{"formula": "SrPdSb", "sg": "I41md", "xc": "HSE03", "mean density of states in a window of roughly ±0.4 eV centred on EF [states/eV per atom]": 0.383}
{"formula": "YZr2Zn", "sg": "P4mm, No. 99", "case": "(110) face, 7.0 Å slab", "xc": "DFT-r2SCAN", "mean density of states in a window of roughly ±0.2 eV centred on EF [states/eV per atom]": 1.260}